Simulation summary

formula	space group	method	result
monoclinic SnSi$_{3}$	C2/m	r²SCAN	mean Sn–neighbor distance (4 nearest neighbors) 2.620 Å
Sn3GeF8	C2	PBE	mean Sn–neighbor distance (4 nearest neighbors) 2.251 Å; mean Ge–neighbor distance (4 nearest neighbors) 2.077 Å
monoclinic SnGeSi$_{8}$C$_{10}$	Pm	PBEsol	mean Sn–neighbor distance (4 nearest neighbors) 2.075 Å; mean Ge–neighbor distance (4 nearest neighbors) 1.953 Å
monoclinic SnGeSi	Cm	r²SCAN	mean Sn–neighbor distance (4 nearest neighbors) 2.654 Å
monoclinic Sn$_{5}$GeN$_{8}$	Pm	PBEsol	mean Sn–neighbor distance (4 nearest neighbors) 2.040 Å; mean Ge–neighbor distance (4 nearest neighbors) 1.896 Å
monoclinic Sn$_{2}$GeSi$_{21}$	Cm	PBEsol	mean Sn–neighbor distance (4 nearest neighbors) 2.531 Å; mean Ge–neighbor distance (4 nearest neighbors) 2.370 Å
SnCSi4	P2/c	PBEsol	mean Sn–neighbor distance (4 nearest neighbors) 2.550 Å; mean C–neighbor distance (4 nearest neighbors) 1.956 Å
monoclinic SnCd$_{2}$Li$_{4}$GeS$_{8}$	Pm	PBEsol	mean Sn–neighbor distance (4 nearest neighbors) 2.400 Å; mean Ge–neighbor distance (4 nearest neighbors) 2.230 Å
monoclinic SnMg$_{2}$SiN$_{4}$	Pc	PBEsol	mean Sn–neighbor distance (4 nearest neighbors) 2.042 Å
SnPbGeSi3N8	Pm	PBE	mean Sn–neighbor distance (4 nearest neighbors) 2.043 Å; mean Pb–neighbor distance (4 nearest neighbors) 2.121 Å
monoclinic SnSiO$_{4}$	Pc	PBEsol	mean Sn–neighbor distance (4 nearest neighbors) 2.011 Å
triclinic SnGeSi$_{22}$	P1	PBEsol	mean Sn–neighbor distance (4 nearest neighbors) 2.536 Å
orthorhombic SnSiGe$_{2}$	I2$_{1}$2$_{1}$2$_{1}$	PBEsol	mean Sn–neighbor distance (4 nearest neighbors) 2.613 Å
triclinic Sn$_{3}$AuPt$_{3}$La$_{2}$Si	P1	PBEsol	mean Sn–neighbor distance (4 nearest neighbors) 2.687 Å
monoclinic SnSi$_{7}$	C2/m	r²SCAN	mean Sn–neighbor distance (4 nearest neighbors) 2.537 Å
monoclinic SnZrTiKO$_{6}$	Cm	PBEsol	mean Sn–neighbor distance (4 nearest neighbors) 2.097 Å; mean Zr–neighbor distance (4 nearest neighbors) 1.959 Å